{"compound": "HCOOH(ads) → HCO(ads) + OH(ads) on Ru(0001) at a 1,3-cyclohexadiene precoverage of 1.9 nm⁻²", "system": "1.59 nm² cell, chd: 1,3-cyclohexadiene", "method": "harmonic transition-state theory on optB88-vdW//rev-vdW-DF2", "remark": "the same calculation in rev-vdW-DF2 missed its lab check on clean surfaces' barriers; any barrier to entering the layer is left out", "log₁₀ of the reaction probability per gas-surface collision at 300 °C, without blocking by the layer": 0.0}